Calculated properties

Task: estimate the DFT (PBEsol) result for full-Heusler ZrCo2Ga in Fm-3m (+1% biaxial strain in the (001) plane).
Answer: D$_{calc}$ 8.593 g/cm^3, average nearest-neighbor distance 2.596 Å, min. Co–1NN distance 2.596 Å, longest Co bond length in the first coordination shell 2.596 Å and lattice strain Δd/d$_0$ of the (001) planes -1.051 %